Formula; Case; Theory; Remark; Cr 2p3/2 binding energy (referenced to the vacuum level of the adsorbate-free surface, calibrated to one measured line) [eV]
α-cristobalite SiO2(101) with 4.9 single silanols per nm²; "Cr atom (in CrHO3; bonded to 3 O, and to O of the surface) of the adsorbed product of the step O-CrO2Cl* + H2O → O-CrO2(OH)* + HCl (earlier: CrO2Cl2 binds at O-H and loses Cl as HCl), coverage 0.61 per nm²"; PBEsol ΔSCF on r2SCAN+rVV10 geometries; "its lab check passed, but had no case like this; its calibration, in a metal, may not carry over; the product may have lower forms; less sure, as electrons probably drifted into a level that the hole pulls down; functionals disagree widely; less sure for a transition metal in a compound"; 585.22